With B3LYP-D4/C-PCM with 12 explicit outer waters, we obtain for the neutral complex [Fe(OH)3(H2O)3] in water (total spin 5/2 in an octahedral environment) an average Fe–O(hydroxide) bond length of 1.949 Å, an average Fe–O distance to the coordinated water molecules of 2.196 Å, an avg. no. of H-bonds donated to outer H₂O of 7.5 and an average number of hydrogen bonds accepted from outer-sphere water molecules of 6.5.